compound & system & functional & remark & result \\
\hline
a-SiO$_2$ with a surface OH coverage of 4.1 per nm² & bis(2,4-dimethylpentadienyl)ruthenium adsorbed on a full inhibitor layer of (dimethylamino)trimethylsilane (bound by SiMe3(NMe2) + H* → SiC3H9* + C2H7N; 2.8 per nm²), 1.45 nm² cell, gas at 10 Pa & transition-state theory on optB88-vdW//r2SCAN+rVV10 & not checked against measurements; one patch of a glass that a learned potential made; the slab has a lower form; with estimated vibrations & log10 θ$_{eq}$ of the intact molecule at 250 °C, neglecting reactions -7.8 \\
a-Si$_3$N$_4$ surface bearing 4.3 NH$_2$ groups and 4.3 NH groups per nm² & MoO2Cl2 adsorbed on a full inhibitor layer of methanesulfonic acid (bound by MeSO3H + NH2* → CH3SO3* + NH3; 3.4 per nm²), less one molecule per cell,, 1.16 nm² cell, gas at 10 Pa & transition-state theory on rev-vdW-DF2//r2SCAN+rVV10 & not checked against measurements; one patch of a glass that a learned potential made; the slab has a lower form; with estimated vibrations & log10 θ$_{eq}$ of the intact molecule at 400 °C, neglecting reactions -7.2 \\
bare Ru(0001) & RuO4 adsorbed on a full inhibitor layer of hexanethiol (bound by HexSH → C6H13S* + ½ H2; 5.7 per nm²), 1.57 nm² cell, gas at 10 Pa & transition-state theory on r2SCAN+rVV10 & not checked against measurements; each molecule is taken to wait as the bound ion; the adsorbed precursor is ionized, so this holds only at about one per cell; with estimated vibrations & log10 θ$_{eq}$ of the intact molecule at 250 °C, neglecting reactions -1.5 \\
clean (110) surface of tungsten & HfCl4 adsorbed on a full inhibitor layer of isopropanol (bound by iPrOH → C3H7O* + ½ H2; 4.0 per nm²), less one molecule per cell,, 1.48 nm² cell, gas at 10 Pa & transition-state theory on rev-vdW-DF2//r2SCAN+rVV10 & not checked against measurements; with estimated vibrations & log10 θ$_{eq}$ of the intact molecule at 250 °C, neglecting reactions -10.5 \\